Computed values

According to r²SCAN, Sr2N2S in #15 has an average distance from the Sr site to its 7 nearest neighbors of 2.862 Å.